Simulation summary

With DFT-PBEsol, we obtain for AlAsInP [Cm, no. 8] an electron band mass of 0.10 m₀.